First-principles data

DFT-PBEsol run on SiO₂(101) (α-cristobalite, 4.9 single silanols/nm²), band of the B-O stretch of O bonded to B and Si (one mode per cell) at the reacting site after the step O-SiMe3* + BCl3 → O-BCl2* + SiMe3Cl (earlier: SiMe3(NMe2) binds at O-H and loses NMe2 as HNMe2), 1.6 nm² supercell (remark: not checked against measurements; the product may have lower forms) finished: infrared intensity I_⊥ (per cell, field perpendicular to the surface plane) = 380 km/mol